First-principles data

Ru4HfSrSi4 (space group C2/m), (010) facet, 4.1-Å-thick slab / PBEsol / surface energy γ 2.14 J m-2
WNbS2Se2 (space group P3m1), neutral Li interstitial, 24-atom cell / PBE+D3(BJ) (remark: doubtful) / D(E) averaged from about 0.4 eV below to about 0.4 eV above EF 0.301 states/eV per atom
PbSb2O3S3 (space group Cm), neutral Sb vacancy, periodic cell with 27 atoms / r2SCAN+rVV10 / total spin magnetic moment of the cell 1 Bohr magnetons / maximum local spin moment 0.223 Bohr magnetons
AlInZnS4 (space group R3m), (11-20) facet, 9.9-Å-thick slab / HSE06 / ionization energy 6.38 eV
Ge3Si5 (space group Pm), As substituting for Si (site 1 of 5), 1 in 20 / r²SCAN / unit-cell parameter a 5.511 Å / b 3.912 Å / c-axis length 7.799 Å / average nearest-neighbor distance at the 4-coordinate dopant site 2.451 Å / relative change in mean atomic volume 0.114 %
MoHfW2Se8 (space group P1) / LDA (remark: doubtful: it includes the strain energy of another functional's geometry) / E_f -0.70 eV per atom
Cs3Rb3Cl3IBr2 (space group Cmm2) / r²SCAN (remark: doubtful: it includes the strain energy of another functional's geometry) / energy relative to the composition-weighted average of CsRbClBr and CsRbClI in their P4mm forms 5.003 meV atom⁻¹
GaNiS2Br2 (space group Pmm2), free-standing 2D crystal, 1-layer / HSE06 (remark: doubtful) / maximum local spin moment 0.642 Bohr magnetons
rock-salt NaCl (space group Fm-3m), (110) surface, 6.0 Å film / PBE0@PBE / computed band gap 6.06 eV; vs lab value: bulk NaCl (Fm-3m): band gap 9.0 eV (approximate, optical absorption)
Li2FeNiO4 (space group I-4m2), (100) surface, 3.9 Å film / PW91 (remark: doubtful) / work function 4.38 eV
FeCo (space group R-3m), (10-10) facet, 5.7-Å-thick slab / PBEsol / work function 4.63 eV
NiPdGeSi (space group P2_1/m), (010) facet, 5.1-Å-thick slab / PBEsol / work function 4.55 eV